Computed values

Crystal  System  Method  Remark  Log10 of the uptake rate on hydroxylated Si over that on SiOCH (150 °C)  Log10 of the uptake rate on hydroxylated Si over that on SiOCH (250 °C)  Log10 of the uptake rate on hydroxylated Si over that on SiOCH (350 °C)
Si(100)-(2×1), with one OH and one H on each dimer, and every OH on the same side of the row versus methylated amorphous SiO2 (a model of SiOCH), with 2.8 Si-CH3 and 1.4 OH per nm²  initial uptake of bis(ethylcyclopentadienyl)ruthenium after the inhibitor (dimethylamino)trimethylsilane (100 Pa; a full layer wherever it stays), precursor at 10 Pa  transition-state theory on optB88-vdW//r2SCAN+rVV10 (no better than guessing on published processes)  r2SCAN+rVV10 missed its lab check on sticking probabilities; first steps on ideal surfaces, not a film's selectivity; one patch of a glass that a learned potential made; the slab may have a lower form; this approach missed its lab check on selectivity; uptake on hydroxylated Si may be too low  -53.7  -44.9  -38.8